DD-PBE0 on HSE06 geometries gives a Mg vacancy defect (Vac_Mg) in magnesium oxide (MgO) (space group Fm-3m) (charge +1, spin 3/2, about C2v symmetry, nucleus: Mg with 6 O at 2.06 to 2.13 Å, 2.12 Å from the atom with the most spin, mean of 2 alike) (remark: HSE06, which gave the structure, may spread the hole too far) a ²⁵Mg quadrupolar coupling constant C_Q of -3.28 MHz and a Voronoi spin population of the atom of -0.009 electrons.